- GaAlP$_{2}$ [R3m], (11$\bar{2}$0) surface, 3.9 Å thin film: HSE06@PBE ionization energy 6.28 eV
- Zn$_{3}$S$_{2}$Se [P3m1], (11$\bar{2}$0) surface, 7.7 Å thin film: DFT (PBEsol) electron affinity 3.66 eV
- perovskite BaZrS$_{3}$, (001) surface, 3.5 Å thin film: DFT (PBE) ionization energy 4.80 eV
- ScAlO$_{3}$ [C2/m]: DFT (PBEsol) (remark: doubtful: it includes the strain energy of another functional's geometry) formation energy -3.35 eV/atom
- PtPdGeSi [Pmc2$_{1}$]: DFT (PBEsol) volume 15.4 Å³/atom
- PbCdSe$_{2}$ [R$\bar{3}$m], (11$\bar{2}$0) surface, 4.2 Å thin film: HSE06@PBE ionization energy 5.53 eV
- SnSiO$_{4}$ [Cmmm], neutral Sn-on-Si antisite (SnSi), 24-atom supercell at +1% (001) epitaxial strain, {001} in tetragonal indexing: DFT (PBEsol) mean outward shift of the defect site's first shell of neighbours 0.175 Å, largest shift of a host atom 0.207 Å
- ilmenite CdSnO3 [R-3], (0001) surface, 10.0 Å film: vdW-DF2 calculated smallest direct gap 1.643 eV; vs experiment: bulk CdSnO3 (ilmenite, R-3): band gap 3.07 eV
- Co3Cu3Cd2N2 [P-4m2], Mn substituting for Cu (site 2 of 2), 16.7% Mn: DFT-LDA density of states within about 0.4 eV of the Fermi level 0.693 states/eV per atom, spin polarisation near the Fermi level -16.34 %, net spin moment of the cell 4.372 μB, largest spin moment on one atom 2.219 μB
- AlInGa2P3As [Pm]: DFT (PBEsol) density 4.223 g/cm³, mean distance to the nearest neighbour 2.391 Å, lattice constant a 6.873 Å, lattice constant b 3.965 Å, lattice constant c 6.884 Å, β of the conventional cell 109.7 °
- Au3AgIn [P3m1], (11-20) surface, 4.6 Å film: DFT (PBE) density of states within about 0.2 eV of the Fermi level 0.284 states/eV per atom
- Cu$_{2}$SO$_{4}$ [Fddd], 2D form, layer count 2: r2SCAN+D3(BJ) hole mass (harmonic mean over directions) 2.196 m_e
- rock-salt YAs [Fm-3m]: DFT (PBE) lattice constant a 5.821 Å, density 5.518 g/cm³, mean distance to the nearest neighbour 2.910 Å, shortest distance between two atoms 2.910 Å; vs experiment: a = 5.786 Å (NaCl type), density 5.59 g/cm³ (298 K)
- Ir$_{3}$Te$_{4}$Se$_{4}$ [P$\bar{1}$]: DFT (PBEsol) density of states within about 0.4 eV of the Fermi level 0.343 states/eV per atom
- MoCrAl [I4mm]: DFT (PBEsol) volume 13.8 Å³/atom
- Cd$_{5}$ZnO$_{6}$ [C2/m]: DFT (PBE) density 7.728 g/cm³, mean distance to the nearest neighbour 2.291 Å, lattice constant a 14.47 Å, lattice constant b 3.315 Å, lattice constant c 6.660 Å, β of the conventional cell 103.3 °
- CrCo$_{3}$O$_{8}$ [R$\bar{3}$m], 2D form, layer count 2: DFT-LDA (remark: doubtful: differences from other cells or methods may come from unequal k-meshes, smearings or other settings) spin polarisation near the Fermi level -11.71 %
- Li16Ta2P8O [R-3]: MACE-MPA-0 (machine-learned potential) formation energy -0.83 eV/atom
- InGaS$_{3}$ [Cm], (010) surface, 7.7 Å thin film: r2SCAN meta-GGA ionization energy 6.61 eV
- NiAs-type CrTe [P63/mmc], (10-10) surface, 10.5 Å film: DFT-LDA net magnetic moment 1.79 μB/atom
- BaCP$_{2}$ [R$\bar{3}$m], (10$\bar{1}$0) surface, 9.0 Å thin film: LAK (remark: doubtful: it includes the strain energy of another functional's geometry) surface energy 0.13 J/m2
- Mo$_{4}$AlCP$_{2}$ [P$\bar{3}$m1]: DFT-LDA density of states within about 0.4 eV of the Fermi level 0.770 states/eV per atom
- Na$_{2}$CdCl$_{4}$ [Pbam]: PBE+D3 volume 23.9 Å³/atom
- Ir2P [Fm-3m], Te substituting for P, 1 in 8: r2SCAN meta-GGA lattice constant a 5.620 Å, mean distance from the doped site to its 8 nearest neighbours 2.542 Å, change in volume per atom 3.436 %